Calculated properties

aqueous-phase conversion of [Sb(OH)4]⁻ to [Sb(C3H2O4)(OH)2(H2O)]⁻ by C3H4O4 with release of H2O, ligand, in any protonation state: malonate; r²SCAN-D4/SMD//B3LYP-D4 with no outer waters (remark: not checked against measurements, and ωB97M-V/SMD's mean absolute error on binding constants is 8.1 log units); logarithm of the equilibrium constant (log_10 K) at 25 °C: 10.7
ligand exchange [PtCl(OH)3(H2O)2] + Cl⁻ + H⁺ ⇌ [PtCl2(OH)2(H2O)2] + H2O in water; LC-ωPBE-D3(BJ)/SMD//B3LYP-D4 with no outer waters and a literature proton hydration energy (remark: not checked against measurements, and ωB97M-V/SMD's mean absolute error on binding constants is 8.1 log units); logarithm of the equilibrium constant (log_10 K) at 25 °C: 14.1
complexation of aqueous B(OH)3 by C4H6O6 to form B(C4H4O6)(OH) plus 2 H2O, ligand, in any protonation state: L-tartrate; ωB97M-V/SMD//B3LYP-D4 with 12 explicit outer waters (remark: not checked against measurements, and ωB97M-V/SMD's mean absolute error on binding constants is 1.8 log units); logarithm of the equilibrium constant (log_10 K) at 25 °C: -1.8; ΔG°_rxn(25 °C): 10.1 kJ mol⁻¹
[Si(C2H4NO2)(OH)5]²⁻(aq) + C2H5NO2(aq) ⇌ [Si(C2H4NO2)2(OH)4]²⁻(aq) + H2O, ligand, in any protonation state: glycinate; PBE0-D3(BJ)/SMD//B3LYP-D4 with 12 explicit outer waters (remark: not checked against measurements, and ωB97M-V/SMD's mean absolute error on binding constants is 1.8 log units); logarithm of the equilibrium constant (log_10 K) at 25 °C: -2.0
complexation of aqueous Ti(OH)4(H2O)2 by C6H6O3 to form Ti(C6H5O3)(OH)3(H2O) plus 2 H2O, ligand, in any protonation state: maltolate; DLPNO-CCSD(T)/CBS//B3LYP-D4 plus ωB97M-V/SMD solvation with no outer waters (remark: not checked against measurements, and ωB97M-V/SMD's mean absolute error on binding constants is 8.1 log units); logarithm of the equilibrium constant (log_10 K) at 25 °C: 10.9
aqueous-phase conversion of [VO2(OH)2]⁻ to [VO2F(OH)]⁻ by HF with release of H2O; r²SCAN-D4/SMD//B3LYP-D4 with no outer waters (remark: not checked against measurements, and ωB97M-V/SMD's mean absolute error on binding constants is 8.1 log units); logarithm of the equilibrium constant (log_10 K) at 25 °C: 8.3
aqueous-phase conversion of [WO2F(OH)2(H2O)]⁻ to [WO2F2(OH)(H2O)]⁻ by HF with release of H2O; ωB97M-V/SMD//B3LYP-D4 with 12 explicit outer waters (remark: not checked against measurements, and ωB97M-V/SMD's mean absolute error on binding constants is 1.8 log units); logarithm of the equilibrium constant (log_10 K) at 25 °C: 3.8; ΔG°_rxn(25 °C): -21.8 kJ mol⁻¹
reaction [NbOF(OH)2(H2O)2] + HF ⇌ [NbOF2(OH)(H2O)2] + H2O in aqueous solution; ωB97M-V/SMD//B3LYP-D4 with no outer waters (remark: not checked against measurements, and ωB97M-V/SMD's mean absolute error on binding constants is 8.1 log units); logarithm of the equilibrium constant (log_10 K) at 25 °C: 8.2; ΔG°_rxn(25 °C): -46.6 kJ mol⁻¹